SCAN predicts that Fe5Pt3 in Im-3m has a net moment of 2.1 μB per atom.
DFT-PBEsol predicts that HfZrSi2O8 in C222 has a volume of 11 Å³ per atom.
In experiments on FeRh (Pm-3m), the ordered moment is 3.3 μB (CsCl type, for Fe, antiferromagnetic state, low temperature, near-equiatomic). optB88-vdW predicts that CsCl-type iron rhodium has an elastic constant C12 of 174.9 GPa, an elastic constant C44 of 104.2 GPa, a largest spin moment on one atom of 3.114 μB, a Poisson's ratio (Hill average) of 0.340, a longitudinal speed of sound in a polycrystal of 5.550 km/s and a transverse speed of sound in a polycrystal of 2.733 km/s.
DFT-PBE gives a two-dimensional structure of Sc3In2GaSe6Te3 (remark: doubtful) an electron affinity of 5.1 eV.